Crystal; Case; Method; Remark; Result
Hf₂Si₂O₅N₂ in the amorphous state; reaction Hf-O + H2O → Hf-OH + H-O of one molecule with one Hf-O bond, at one 1.89 Å bond picked as typical, with the attacked Hf bonded to 3 O and 2 N, and the leaving O to 1 Si and 1 Hf at an angle of 157° to the bond, in the product; r2SCAN+rVV10; "a learned potential made the glass; the attacked bond doesn't fully break"; "Bader charge of the attacked Hf 2.57 e; Bader charge of the leaving O -1.48 e; Bader charge of the molecule's O -1.27 e; Bader charge of the transferred H 0.69 e"
HfO₂ in the amorphous state; reaction Hf-O + H2 → Hf-H + H-O of one molecule with one Hf-O bond, at one 2 Å bond picked as typical, with the attacked Hf bonded to 5 O, and the leaving O to 4 Hf at angles of 102°, 108° and 123° to the bond, with the molecule beside it, before it reacts; r2SCAN+rVV10; "a learned potential made the glass; other bonds change too"; "Bader charge of the attacked Hf 2.58 e; Bader charge of the leaving O -1.32 e; Bader charge of the molecule's attacking H -0.06 e; Bader charge of the transferred H 0.03 e"